Calculated properties

| crystal | symmetry | system | theory | remark | result |
|---|---|---|---|---|---|
| CaPtAuAl₂ | P4/nmm | V_Ca×, 30-atom host supercell | HSEsol | - | average DOS within approximately ±0.4 eV of the Fermi level 0.420 states/eV per atom |
| PtTe2 | P-3m1 | B substituting for Pt, 1 in 18 | DFT-r2SCAN | - | energy of substitution 3.08 eV |
| CaPt₄Al₆ | P-6m2 | Ge_Al (5-fold site), sublattice concentration 1/18 | DFT-r2SCAN | - | energy of substitution 1.03 eV |
| Ba₂FeNbO₆ | P4/mmm | Ta_Nb, sublattice concentration 1/4 | PBEsol+DMFT | not the ground state | largest paramagnetic-state d-shell local moment at long times 4.607 Bohr magnetons; maximum short-time (τ = 0) d-shell moment 4.649 Bohr magnetons |
| KBaCoH₆ | F-43m | - | r²SCANh | - | calculated maximum bandgap in the neighbourhood of the Fermi energy 3.540 eV; calculated HOMO-LUMO gap 3.540 eV |
| Rh₅Ni | P4/mmm | - | vdW-DF2 | - | average DOS within approximately ±0.2 eV of the Fermi level 1.505 states/eV per atom |
| ordered TiTa₀.₅Nb₀.₅Co₂Al₂ | Cm | - | PET-OMat-S (machine-learned potential) | - | shear modulus (VRH average) 69.62 GPa; polycrystalline Young's modulus (Hill) 181.3 GPa; maximum zone-centre vibrational frequency of the computational cell 410.1 1/cm; mixing energy relative to TiTaCo₂Al₂ and TiNbCo₂Al₂ in the Amm2 structure -0.359 meV atom⁻¹; νH 0.302; vL (polycrystal) 5.921 km/s |
| Ti₄TaRu (1 1 0) surface | C2/m | 11.6 Å thick | DFT-r2SCAN | - | average nearest-neighbor distance ⟨dNN⟩ 2.572 Å; film thickness measured between the outermost atomic centers 10.17 Å; smallest interatomic separation 2.444 Å |
| YNi2In | P63/mmc | (10-10) surface, 11.3 Å film | DFT-HSE06 | - | average DOS within approximately ±0.2 eV of the Fermi level 0.561 states/eV per atom |
| MoPtPdNi | P4mm | - | HISS+SOC | - | average DOS within approximately ±0.2 eV of the Fermi level 0.485 states/eV per atom; ⟨vF⟩ 6.314 10⁵ m/s |
| ordered Hg₀.₇₅Zn₀.₂₅Te (1 0 0) surface | I-42m | 9.6 Å thick | DFT-r2SCAN | - | γ_surf 0.39 J/m² |
| Y2Pt2Bi | P4/mbm | (100) surface, 15.8 Å film | HSE03+SOC | doubtful | average DOS within approximately ±0.2 eV of the Fermi level 0.392 states/eV per atom |
| V₃Mo (0 0 1) surface | Cmcm | 6.4 Å thick | vdW-DF3-opt2 | - | work function φ 4.97 eV |
| Ti₁₃Ni₂ (0 1 0) surface | P-1 | 12.8 Å thick | DFT-HSE06 | - | work function φ 3.36 eV |
| RbMnVBr6 | P312 | - | DFT-PBEsol | - | lowest ω_opt(Γ) (< 0 if imaginary) 42.12 1/cm |
| HfTe₅ | Cmcm | Bi_Hf, sublattice concentration 1/6 | r²SCAN+rVV10 | doubtful | energy of substitution 3.51 eV |
| LaYIrGa (0 1 0) surface | Amm2 | 4.2 Å thick | r²SCAN+SOC | - | calculated band gap 0.00 eV |
| Cu3Ge | I4/mmm | (100) surface, 3.7 Å film | r²SCAN+SOC | doubtful: it includes the strain energy of another functional's geometry | γ_surf 1.28 J/m² |
| Ba₂Ca₂As₂O | I4/mmm | Ca_Ba×, 35-atom host supercell | DFT-r2SCAN | - | max. displacement of host atoms 0.159 Å |
| BaPd₅ | P6/mmm | Sr_Ba, sublattice concentration 1/6 | r²SCAN+D3(BJ)+SOC | doubtful: it includes the strain energy of another functional's geometry | energy of substitution -0.10 eV |
| SnHfNb₂S₈ | P2/m | - | r²SCAN+D3(BJ)-ATM | - | average DOS within approximately ±0.4 eV of the Fermi level 0.419 states/eV per atom |
| Ru₂AlSi (1 1 0) surface | P4/mmm | 8.3 Å thick | DFT-r2SCAN | - | γ_surf 2.27 J/m² |
| Y5Ir2Ga | Fmmm | Hf substituting for Y (3-fold site), 1 in 20 | DFT-HSE06 | - | average DOS within approximately ±0.4 eV of the Fermi level 0.764 states/eV per atom |
| MgAuP | P3m1 | - | rev-vdW-DF2 | - | average DOS within approximately ±0.4 eV of the Fermi level 0.198 states/eV per atom |